First-principles data

GdLuHg2 (P4/mmm, tetragonal) was studied in r2SCAN, where its mean Bader atomic volume of gadolinium equals 20.4 Å3, its mean Bader atomic volume of lutetium equals 16.1 Å3 and its mean Bader atomic volume of mercury equals 31.4 Å3. Within r2SCAN+rVV10, Sr6In2NF (Fm-3m, cubic) is found to have an atomic volume of 29 A^3/atom.